Computed values

MACE-MPA-0 (machine-learned potential) gives tetragonal FeCo2Ni3 in P4mm, No. 99 an elastic constant C44 of 128.5 GPa, a Poisson's ratio (Hill average) of 0.297, a longitudinal speed of sound in a polycrystal of 6.041 km/s, a transverse speed of sound in a polycrystal of 3.247 km/s and an elastic Debye temperature of 483.5 K.

MACE-MPA-0+D3(BJ) (machine-learned potential) predicts that rhombohedral Be3ZnSTe3 in R3m, No. 160 has an elastic constant C44 of 31.79 GPa.

SevenNet-l3i5 (machine-learned potential) gives trigonal Ge3Si3N8 in P31c, No. 159 an elastic constant C44 of 98.00 GPa, a Poisson's ratio (Hill average) of 0.264 and a Vickers hardness (empirical estimate) of 15.38 GPa.

GFN1-xTB (tight binding) predicts that Sn3Si2Ge in I-4m2 has an elastic constant C44 of 26.39 GPa, a highest zone-centre vibration of the computed cell of 347.5 cm⁻¹, an energy of mixing from SnGe and SnSi in the I-4m2 structure of -23.04 meV/atom, a Poisson's ratio (Hill average) of 0.352, a Vickers hardness (empirical estimate) of 3.250 GPa and a longitudinal speed of sound in a polycrystal of 4.413 km/s.

PET-OMat-S (machine-learned potential) gives tetragonal Ni2CdO4 in I41/a, No. 88 an elastic constant C44 of 61.39 GPa, a highest zone-centre vibration of the computed cell of 630.0 cm⁻¹, a Poisson's ratio (Hill average) of 0.362, a longitudinal speed of sound in a polycrystal of 5.443 km/s, a transverse speed of sound in a polycrystal of 2.530 km/s and an elastic Debye temperature of 376.3 K.

SevenNet-0 (machine-learned potential) predicts that hexagonal AgCuAl2 in P-6m2, No. 187 has an elastic constant C44 of 24.81 GPa, a Poisson's ratio (Hill average) of 0.407, a longitudinal speed of sound in a polycrystal of 4.556 km/s, a transverse speed of sound in a polycrystal of 1.801 km/s and an elastic Debye temperature of 243.4 K.

PET-MAD-S 1.6 (machine-learned potential) gives rhombohedral Ga2Al2As3Sb in R3m, No. 160 an elastic constant C44 of 33.18 GPa.

SevenNet-l3i5 (machine-learned potential) gives Li2TaNbO6 in R-3 an elastic constant C44 of 95.81 GPa, a Poisson's ratio (Hill average) of 0.244, a longitudinal speed of sound in a polycrystal of 6.593 km/s, a transverse speed of sound in a polycrystal of 3.838 km/s and an elastic Debye temperature of 569.4 K.

DFT (PBEsol) predicts that hexagonal Y4AsPSe3 in P-6m2, No. 187 has an elastic constant C44 of 6.63 GPa, a highest zone-centre vibration of the computed cell of 257.1 cm⁻¹, a Poisson's ratio (Hill average) of 0.383, a longitudinal speed of sound in a polycrystal of 4.041 km/s, a transverse speed of sound in a polycrystal of 1.758 km/s and an elastic Debye temperature of 198.5 K.

DFT (PBE) gives rhombohedral CsRbO6Cl2 in R3m, No. 160 an elastic constant C44 of 7.34 GPa, a highest zone-centre vibration of the computed cell of 898.7 cm⁻¹, an energy of mixing from RbO3Cl and CsO3Cl in the R3m structure of 2.819 meV/atom, a Poisson's ratio (Hill average) of 0.268, a longitudinal speed of sound in a polycrystal of 2.246 km/s and a transverse speed of sound in a polycrystal of 1.265 km/s.

MACE-MPA-0 (machine-learned potential) predicts that BaFeCoAs2 in I-4m2 has an elastic constant C44 of 40.67 GPa, a Poisson's ratio (Hill average) of 0.328, a longitudinal speed of sound in a polycrystal of 4.434 km/s, a transverse speed of sound in a polycrystal of 2.242 km/s and an elastic Debye temperature of 276.7 K.

DFT (PBEsol) predicts that In3P2Sb in P3m1 (remark: doubtful) has an elastic constant C44 of 22.55 GPa, a Poisson's ratio (Hill average) of 0.324, a Vickers hardness (empirical estimate) of 3.339 GPa, a longitudinal speed of sound in a polycrystal of 4.058 km/s, a transverse speed of sound in a polycrystal of 2.069 km/s and an elastic Debye temperature of 226.5 K.

MACE-MPA-0 (machine-learned potential) gives trigonal PtCrSb2 in P-3m1, No. 164 an elastic constant C44 of 37.12 GPa, a Poisson's ratio (Hill average) of 0.327, a longitudinal speed of sound in a polycrystal of 3.675 km/s, a transverse speed of sound in a polycrystal of 1.864 km/s and an elastic Debye temperature of 226.1 K.

DFT (PBE) predicts that tetragonal YScN2 in P4/mmm, No. 123 has an elastic constant C44 of 138.7 GPa, a Poisson's ratio (Hill average) of 0.195, a longitudinal speed of sound in a polycrystal of 8.316 km/s, a transverse speed of sound in a polycrystal of 5.117 km/s and an elastic Debye temperature of 710.5 K.

PET-OMAD-S+D3(BJ) (machine-learned potential) predicts that rhombohedral MgZnSe2 in R3m, No. 160 has an elastic constant C44 of 14.58 GPa.

MACE-MPA-0 (machine-learned potential) predicts that trigonal WMo3N4 in P-3m1, No. 164 has an elastic constant C44 of 202.9 GPa.

MACE-MPA-0 (machine-learned potential) gives hexagonal Na2LiSbO4 in P-6m2, No. 187 an elastic constant C44 of 33.17 GPa and a Poisson's ratio (Hill average) of 0.385.

PET-OMat-S (machine-learned potential) gives rhombohedral Sn2GeSi in R3m, No. 160 an elastic constant C44 of 27.75 GPa, a Poisson's ratio (Hill average) of 0.234, a Vickers hardness (empirical estimate) of 4.681 GPa, a longitudinal speed of sound in a polycrystal of 4.298 km/s, a transverse speed of sound in a polycrystal of 2.531 km/s and an elastic Debye temperature of 271.8 K.

PET-MAD-S 1.6 (machine-learned potential) gives rhombohedral IrAuIn4 in R-3m, No. 166 an elastic constant C44 of 18.99 GPa.

GFN1-xTB (tight binding) gives Sn2Ge3Si3 in P3m1 an elastic constant C44 of 19.97 GPa, a Poisson's ratio (Hill average) of 0.344 and a Vickers hardness (empirical estimate) of 3.556 GPa.

PET-MAD-S 1.6 (machine-learned potential) predicts that rhombohedral Mg4AlIn3 in R-3m, No. 166 has an elastic constant C44 of 26.34 GPa, a highest zone-centre vibration of the computed cell of 268.5 cm⁻¹, an energy of mixing from MgAl and MgIn in the R-3m structure of 14.59 meV/atom, a Poisson's ratio (Hill average) of 0.306, a longitudinal speed of sound in a polycrystal of 4.215 km/s and a transverse speed of sound in a polycrystal of 2.230 km/s.

DFT (PBE) predicts that rhombohedral In2CS in R3m, No. 160 has an elastic constant C44 of 19.32 GPa.

MACE-MPA-0 (machine-learned potential) gives rhombohedral GeLu2TiO6 in R3, No. 146 an elastic constant C44 of 63.32 GPa and a highest zone-centre vibration of the computed cell of 644.3 cm⁻¹.

PET-OMat-S (machine-learned potential) predicts that tetragonal CoNiAl2 in I4/mmm, No. 139 has an elastic constant C44 of 126.6 GPa.